DFT results

formula & space group & case & method & remark & result \\
\hline
HfSiO$_4$ & I4$_1$/amd, #141 & vanadium on the Hf site, charge -1, spin 1, about Cs symmetry, nucleus: V with 7 O at 2.01 to 2.28 Å, part of the defect and with the most spin & DFT-HSE06 & not checked against measurements & quadrupole coupling constant e²qQ/h for ⁵¹V 8.29 MHz; EFG asymmetry parameter η 0.67 \\
hexagonal La$_2$O$_3$ & P-3m1, #164 & vanadium on the La site, charge 0, spin 1, about C3v symmetry, nucleus: V with 4 O at 1.91 to 1.97 Å, part of the defect and with the most spin & DFT-HSE06 & not checked against measurements & quadrupole coupling constant e²qQ/h for ⁵¹V 1.45 MHz; EFG asymmetry parameter η 0.00 \\
4H-SiC & - & defect pair of Be on the Si site and vanadium on the Si site, 4H polytype, charge -2, spin 1/2, on the hexagonal site of Si and the quasi-cubic site of Si, about Cs symmetry, nucleus: V with 4 C at 1.85 to 2.09 Å, part of the defect and with the most spin & PBEsol on HSE06 geometries & not checked against measurements & quadrupole coupling constant e²qQ/h for ⁵¹V -5.01 MHz \\